Simulation summary

At the r²SCAN+rVV10 level, trigonal Hf8Ga7N8S2Cl4 (space group P-3) shows a theoretical band gap of 0.00 eV.